Calculated properties

r2SCAN+D3(BJ) predicts that AuAgBr2Cl2 (P-1) (-4.5% biaxial strain in the (001) plane) has a volume of 24.9 Å³ per atom.